Calculated properties

Calculations on rhombohedral InAlO₃ (indium aluminum oxide) [R3m] with HSE06+BSE yield a refractive index at 589 nm with excitons of 1.976.

Calculations on cubic Au-Zn-In compound AuZnIn [F4̄3m] with GGA-PBEsol yield an elastic Debye temperature of 143.7 K.

Calculations on tetragonal W-Rh-Al compound WRh₂Al [I4/mmm] with HSE yield a calculated band gap of 0.00 eV.

With r2SCAN+rVV10, we obtain for orthorhombic Ca₂Rh₃Pt₂B₄ (calcium rhodium platinum boride) [Fmmm] a density of states within about 0.4 eV of the Fermi level of 0.288 states/eV per atom.

Calculations on tetragonal Ta-Fe-Co compound Ta₄FeCo [I422] (+4.5% shear, axes [110] and [001]) with r²SCAN yield a calculated band gap of 0.00 eV.

Calculations on orthorhombic HgZn₂S₂Te [Imm2] with PET-MAD-S 1.6 (machine-learned potential) yield a bulk modulus of 59 GPa.

With r²SCAN, we obtain for monoclinic Cd₃PbSn₂S₆ (cadmium lead tin sulfide) [Pm] (remark: doubtful: the gap is so narrow that the bands may be inverted) a hole mass (harmonic mean over directions) of 0.386 m_e.

With PET-MAD-S 1.6 (machine-learned potential), we obtain for tetragonal K₂NaAsBr₂Cl₄ [I4/mmm] a volume of 29.1 Å³ per atom.

Calculations on tetragonal Cd₂SSe [P4̄m2] with r²SCAN yield a formation energy of -0.79 eV per atom.

Calculations on tetragonal Ta-Pd-Zn compound Ta₃Pd₂Zn [P4mm] (lattice parameters set to Zr₃Pd₂Zn values) with PBEsol+SOC yield a density of states within about 0.2 eV of the Fermi level of 0.789 states/eV per atom.

Calculations on PoAlGaSe4 [I-4] with GGA-PBEsol yield an elastic constant C13 of 11.55 GPa, an elastic constant C33 of 81.79 GPa, an elastic constant C44 of 18.39 GPa, a Poisson's ratio (Hill average) of 0.149, a longitudinal speed of sound in a polycrystal of 2.947 km/s and a transverse speed of sound in a polycrystal of 1.893 km/s.

With HSE, we obtain for monoclinic Cs₂Li₃I₅ (cesium lithium iodide) [C2/m] (pressure: 6 GPa) a calculated band gap of 4.62 eV.

With HISS+SOC, we obtain for PdCu [P4/mmm] (on the lattice of AuCu) a lowest optical phonon at the zone centre (negative if imaginary) of 133.1 cm⁻¹.

Calculations on tetragonal Mg-Y-Sn compound MgYSn₂ [P4/mmm] with SCAN yield a density of states within about 0.2 eV of the Fermi level of 0.436 states/eV per atom and a mean Fermi velocity of 7.557 10⁵ m/s.

Calculations on rhombohedral In₂Al₃N₅ (indium aluminum nitride) [R3m] (+2% (0001) biaxial strain, out-of-plane dimension fixed) with DD-RSH-CAM yield a calculated smallest direct gap of 2.436 eV.

Calculations on triclinic Cu₄Zn₂Ge₂Se₅S₃ [P1] with GGA-PBEsol yield a volume of 20.1 Å³ per atom.

With HISS, we obtain for monoclinic Sc₂CuAgSe₄ (scandium copper silver selenide) [Cm] (pressure: 6 GPa) a calculated band gap of 1.90 eV.

Calculations on monoclinic ScInW₂N₆ (scandium indium tungsten nitride) [Pm] (-2% (100) biaxial strain) with HSE yield a lowest optical phonon at the zone centre (negative if imaginary) of 59.52 cm⁻¹.

With MACE-MPA-0 (machine-learned potential), we obtain for orthorhombic Ba₄BiCl₅ (barium bismuth chloride) [Immm] a lowest optical phonon at the zone centre (negative if imaginary) of 38.03 cm⁻¹.

With rev-vdW-DF2, we obtain for orthorhombic Sr-Co-In compound SrCoIn₂ [Cmcm] a density of states within about 0.4 eV of the Fermi level of 0.938 states/eV per atom.

Calculations on trigonal HfV₄Se₁₀ (hafnium vanadium selenide) [P3̄m1] with r2SCAN+rVV10 yield a density of 6.087 g/cm³, a mean distance to the nearest neighbour of 2.533 Å, a lattice constant a of 3.502 Å, a lattice constant c of 30.11 Å and a mean distance from the V site to its 6 nearest neighbours of 2.512 Å.

Calculations on tetragonal La-Pd-Zn-Pb compound LaPdZnPb₂ [I4̄m2] with GGA-PBEsol (remark: without LO-TO splitting) yield a highest zone-center phonon frequency of 159 cm⁻¹.

Calculations on triclinic Zn₃CdSSe₂Te [P1] (+0.8% uniaxial strain parallel to [001]) with Stillinger-Weber (force field) yield a volume of 24.7 Å³ per atom.

With LDA, we obtain for Ge3N2 [R-3m] a density of states within about 0.2 eV of the Fermi level of 0.293 states/eV per atom.